First-principles data

According to r2SCAN+rVV10, AcBrClF (R3m, #160) has a 3p-projected electron count per Cl site in the occupied bands of 5.3, an occupied Cl 3p band center relative to the valence band maximum of -1.52 eV, a 2p-projected electron count per F site in the occupied bands of 5.4 and an occupied F 2p band center relative to the valence band maximum of -3.99 eV.

At the r2SCAN+rVV10 level, Al$_2$TeSe$_2$ (I4$_1$md, #109) shows an electron band mass of 0.45 mₑ.

At the r²SCAN level, Ir$_2$Zn$_3$ (C2/m, #12) shows a N(E$_F$) of 0.42 per eV per atom.

According to r²SCAN, La$_2$CuAg (Pmn2$_1$, #31) has a L* of 81, a CIELAB a* of 1, a CIE 1976 b* coordinate of 10 and a colour coordinate C* (CIELAB) of 10.

According to r²SCAN, La$_3$Ni$_4$P$_4$O$_2$ (I4/mmm, #139) has a ΔE$_f$ of -1.71 eV/atom.

According to r2SCAN+rVV10, Tl(NH3)2Br (C2/c) has a 1s-projected electron count per H site in the occupied bands of 0.5, an occupied H 1s band center relative to the valence band maximum of -6.64 eV, a 4p-projected electron count per Br site in the occupied bands of 5.6 and an occupied Br 4p band center relative to the valence band maximum of -0.98 eV.

At the r²SCAN level, LaAu$_6$In (Pmm2, #25) shows an interband part of Im ε(ω) at a photon energy of 0.5 eV of 80, an interband part of Im ε(ω) at a photon energy of 0.75 eV of 63, an interband part of Im ε(ω) at a photon energy of 1 eV of 49, an interband part of Im ε(ω) at a photon energy of 1.25 eV of 33, an interband part of Im ε(ω) at a photon energy of 1.5 eV of 27 and an interband part of Im ε(ω) at a photon energy of 2 eV of 13.

At the r²SCAN level, Ba$_2$Pd$_5$P (I4mm, #107) shows a position of the reflectivity dip of 410 nm and a reflectivity at the dip of 36 %.

At the r²SCAN level, Sr2CaMg5 (I4/mmm) shows a bare intraband plasma frequency ħω_p of 4.34 eV, a lowest principal unscreened plasma frequency of 4.13 eV, a first (lowest) plasmon energy of 9.62 eV, a plasmonic quality factor −ε$_1$/ε$_2$ at 633 nm of 0.86, an α$_s$ (opaque sample) of 29 % and a daylight transmission at 10 nm thickness of 36 %.

At the r²SCAN level, La$_3$RhAl (C2/m, #12) shows a σ$_{abs}$/V for a small spherical nanoparticle in water at λ = 400–700 nm of 16 μm²/μm³ and a σ$_{abs}$/V for a small spherical nanoparticle in water at λ = 700–1350 nm of 5.0 μm²/μm³.

At the r²SCAN level, Ag2ZnAlS4 (I-4) shows a bare intraband plasma frequency ħω_p of 1.84 eV, a lowest principal unscreened plasma frequency of 1.65 eV, a first (lowest) plasmon energy of 16.24 eV, an α$_s$ (opaque sample) of 80 %, a daylight transmission at 10 nm thickness of 90 % and a spectral width of the hyperbolic regime of 0.00 eV.

According to r2SCAN+rVV10, Cs$_8$Bi$_2$Te (Immm, #71) has an E$_{hull}$ of 5 meV/atom, a cohesive energy per atom of 1.99 eV/atom, a density ρ of 4.73 g cm⁻³ and a formation enthalpy with spin-orbit coupling of -0.723 eV/atom.

At the r2SCAN+U level, Al$_2$V$_4$O$_9$ (C2/c, #15) shows a hole effective mass along the b axis of 4.9 mₑ and a hole mass parallel to the c-axis of 17 mₑ.

At the r²SCAN level, KTc(SO4)2 (R-3) shows a m$_h$* (ab plane) of 8.0 mₑ.

According to r²SCAN, MnThSe$_3$ (Cmcm, #63) has a V$_{zz}$ at the Mn nucleus of -4.91 ×10²¹ V/m², a manganese electric field gradient (EFG) asymmetry parameter of 0.11, a Mn quadrupolar coupling magnitude of 39.2 MHz, a frequency of the uppermost Mn NQR line of 11.7 MHz, a V$_{zz}$ at the Th nucleus of -17.3 ×10²¹ V/m² and a thorium electric field gradient (EFG) asymmetry parameter of 0.52.

At the r²SCAN level, MgRhGe (P4/nmm, #129) shows an average net Bader charge per Mg atom of 1.59 e, an average net Bader charge per Rh atom of -0.91 e and an average net Bader charge per Ge atom of -0.68 e.

At the r²SCAN level, Zr$_4$GaAlC$_2$ (P$\bar{6}$m2, #187) shows a shortest Zr–C distance of 2.30 Å, a shortest Zr–Ga distance of 2.98 Å and a shortest Zr–Al distance of 3.05 Å.

According to r²SCAN, Ca$_2$PdCuN (P4/mmm, #123) has a C11 of 144 GPa, a C12 of 32.6 GPa, a C13 of 42.4 GPa, a C33 of 223 GPa, a C44 of 33.3 GPa and a C66 of 43.8 GPa.

At the r²SCAN level, Pm2O3 (Ia-3) (remark: 4f levels left out) shows a bandgap pressure coefficient α$_P$ of 24.7 meV/GPa, a computed change in band gap per unit volumetric strain of -3.40 eV, a computed rate of change of the minimum vertical gap with the natural logarithm of volume of -3.71 eV and an inverse volume compressibility of 137 GPa.

At the r2SCAN+rVV10 level, Ag$_2$GaAsSe$_4$ (I$\bar{4}$, #82) shows a valence-band separation E$_{v1}$ − E$_{v2}$ of 0.64 eV.

According to r²SCAN, HfMnGa$_2$ (P4/mmm, #123) has a computed electronic band gap of 0.00 eV.

At the r2SCAN+rVV10 level, Sr10In2N3 (C2/m) shows a N(E$_F$) of 0.065 per eV per atom.

At the r²SCAN level, LaScO$_2$Te (Cmcm, #63) shows a V$_{zz}$ at the Te nucleus of 2.56 ×10²¹ V/m² and a tellurium electric field gradient (EFG) asymmetry parameter of 0.05.

At the r²SCAN level, U$_3$Fe$_4$Ge$_4$ (Immm, #71) shows a magnitude of the U spin magnetic moment with spin-orbit coupling of 2.12 μB, a magnitude of the Fe spin magnetic moment with spin-orbit coupling of 2.65 μB and a total m$_s$ (with SOC) of 2.65 μB per formula unit.